1. LaCuGe in P-6m2, +1.5% biaxial strain in the (0001) plane: r²SCAN volume 23 Å³/atom
2. Zr2CoZn in No. 123, on the lattice of Ti2CoZn: vdW-DF density of states within about 0.2 eV of the Fermi level 0.778 states/eV per atom, mean Fermi velocity 3.272 10⁵ m/s